According to r2SCAN+rVV10, vanadium sulfide (VS2) (Fmm2) has a nearest-neighbour bond length d(V–S) of 2.35 Å.